an N vacancy with added F near the interface of SiO2 on GaN(1-100), 0.5 Å into the GaN from interface 1 by HSE06 (remark: one site in one model; not checked against measurements) -> binding energy (positive if bound) relative to interstitial F 5.2 Å into the GaN, Fermi level at the CBM of GaN 2.92 eV